Crystal & Space group & Theory & Result & expt. \\
\hline
Cu2SiTe2Se & Cmc2_1, no. 36 & HSE & theoretical minimum direct band gap 1.20 eV; theoretical fundamental gap including spin–orbit effects 0.95 eV & - \\
ZnInAlTe4 & I-4, no. 82 & HSE & theoretical minimum direct band gap 1.91 eV & - \\
MgGeAs2 & I-42d & r²SCANh & theoretical minimum direct band gap 1.72 eV; theoretical fundamental gap including spin–orbit effects 1.66 eV; density 4.19 g cm⁻³; decomposition energy (negative if stable) 5 meV atom⁻¹ & - \\
PbZrO4 & P2/c, no. 13 & PBE0 & theoretical minimum direct band gap 4.38 eV; theoretical fundamental gap including spin–orbit effects 4.23 eV; density 7.73 g cm⁻³; decomposition energy (negative if stable) 34 meV atom⁻¹ & - \\
ZnInAsSe & Pmn21 & HSE & theoretical minimum direct band gap 1.00 eV; theoretical fundamental gap including spin–orbit effects 0.95 eV; density 5.36 g cm⁻³; decomposition energy (negative if stable) 33 meV atom⁻¹ & - \\
geikielite (magnesium titanium trioxide) & R-3, no. 148 & r²SCANh & theoretical minimum direct band gap 5.04 eV; density 3.93 g cm⁻³; decomposition energy (negative if stable) -19 meV atom⁻¹ & band gap = 3.7 eV (geikielite), density = 3.896 g/cm³ (geikielite, ilmenite type, 299 K, X-ray diffraction) \\
K2CuVS4 & Fddd, no. 70 & HSE & theoretical minimum direct band gap 2.52 eV & - \\
Cs4Sn2Te7 & C2/c, no. 15 & HSE & theoretical minimum direct band gap 1.94 eV & - \\
ZnBe2Se3 & Imm2, no. 44 & HSE & theoretical minimum direct band gap 3.57 eV; density 4.69 g cm⁻³; decomposition energy (negative if stable) 19 meV atom⁻¹ & - \\
Cu2ZnGeTe4 & I-4 & HSE & theoretical minimum direct band gap 0.76 eV & - \\
MgTiN2 & P2/c & HSE & theoretical minimum direct band gap 1.58 eV & - \\
CdGaAsS & R3m, no. 160 & HSE06+D3 & theoretical minimum direct band gap 1.60 eV; density 5.19 g cm⁻³; decomposition energy (negative if stable) 12 meV atom⁻¹ & - \\